When the gas-phase electron-impact dissociative ionization e + Si(SiH3)F2 → Si(SiH3)F⁺ + F + 2e is calculated with B2GP-PLYP-D3(BJ)//ωB97X-D3(BJ) (remark: not checked against measurements), the thermochemical threshold at 0 K is 13.54 eV.
We ran PBE0-D3(BJ)//ωB97X-D3(BJ) on the RhF + O⁺ + 2e⁻ channel in the electron ionization of gas-phase RhOF (remark: not checked against measurements) and found that its thermochemical threshold at 0 K is 17.94 eV.